First-principles data

| Compound | Space group | Case | Theory | Perpendicular strain ε⊥ along the (001) normal [%] |
|---|---|---|---|---|
| tetragonal TiCo₄Ge₃ | I4/mmm | (001) in-plane biaxial strain of -1.2% | PBEsol | 2.298 |
| tetragonal Ti₄CoCu₃ | I4mm | (001) in-plane biaxial strain of -1.6% | r²SCAN | 2.353 |